Calculated properties

We ran HSE on Si-site Ga paired with interstitial Na (Ga_Si–Na_i) in alpha-quartz SiO2 (P3_221) (in its lowest form at each charge) (remark: the supercell may bias an open shell's anisotropy; it may have changed its form; not checked against measurements) and found that its change in defect formation energy at +2% biaxial strain in the (001) plane for charge state +1, with the Fermi level at the VBM is -173 meV.